Computed values

tetragonal AlAu3Na4 (No. 140) / r²SCAN / shear modulus of elasticity: 15 GPa / E-modulus: 40 GPa
NaAg2AsSe4 (I-42m) / HSE06 / calculated bandgap energy: 1.3 eV